Calculated properties

As measured, Ca4Al6O13 (I-43m) has a density of 2.5 g/cm³ (sodalite type, single crystal, directly measured density). r2SCAN gives the calcium aluminum oxide Ca4Al6O13 (#217) a mass per unit volume of 2.59 g/cc, an energy relative to competing phases of 38 meV/atom and an atomization energy per atom of 6.19 eV/atom. r2SCAN predicts that intermetallic Co2ZrIn (#225) has a mass per unit volume of 8.61 g/cc, an energy relative to competing phases of -34 meV/atom, an atomization energy per atom of 4.69 eV/atom and a DOS at E_F of 0.28 per eV per atom. When Hf5Si3 (D8_8 hexagonal, P63/mcm) is measured, the density is 10.8 g/cm³ (calculated from lattice constants). r2SCAN gives the hafnium silicide Hf5Si3 (#140) a mass per unit volume of 11.15 g/cc, an energy relative to competing phases of 87 meV/atom, an atomization energy per atom of 6.46 eV/atom and a DOS at E_F of 0.48 per eV per atom. r2SCAN predicts that W3B2C2 (#194) has a mass per unit volume of 14.12 g/cc, an energy relative to competing phases of 9 meV/atom, an atomization energy per atom of 7.62 eV/atom and a DOS at E_F of 0.10 per eV per atom. r2SCAN+rVV10 gives Tl2Ti2O7 (Fd-3m) a mass per unit volume of 7.93 g/cc, an energy relative to competing phases of 79 meV/atom and an atomization energy per atom of 5.30 eV/atom. r2SCAN+rVV10 predicts that KSr2ThCu3Zn (#156) has a mass per unit volume of 4.63 g/cc, an energy relative to competing phases of 41 meV/atom, an atomization energy per atom of 3.25 eV/atom and a DOS at E_F of 0.75 per eV per atom. r2SCAN predicts that CdSnSe2 (Pnma) has a mass per unit volume of 5.63 g/cc, an energy relative to competing phases of 38 meV/atom and an atomization energy per atom of 2.92 eV/atom. r2SCAN gives the titanium molybdenum nitride Ti13Mo6N21 (#162) a mass per unit volume of 6.26 g/cc, an atomization energy per atom of 6.30 eV/atom and a DOS at E_F of 0.29 per eV per atom. r2SCAN predicts that the thallium hafnium nitride TlHf2N3 (#164) has a mass per unit volume of 11.61 g/cc, an energy relative to competing phases of 111 meV/atom and an atomization energy per atom of 6.21 eV/atom. r2SCAN gives Sr2TiGeO6 (#123) a mass per unit volume of 5.67 g/cc, an energy relative to competing phases of 38 meV/atom and an atomization energy per atom of 5.87 eV/atom. r2SCAN gives the rubidium indium oxide RbInO2 (#61) a mass per unit volume of 4.96 g/cc, an energy relative to competing phases of 56 meV/atom and an atomization energy per atom of 3.89 eV/atom. r2SCAN+D4 predicts that La5Ge2Se2 (P-3m1) has a mass per unit volume of 5.76 g/cc and a DOS at E_F of 0.489 per eV per atom.